Simulation summary

compound, symmetry, theory, remark, ΔE_mix vs. Cmmm SrMg2AsP and Cmmm CaMg2AsP [meV atom⁻¹]
SrCaMg4As2P2, Cmmm, HSE, doubtful: the cell and its end members may not have kept one structure, 1.549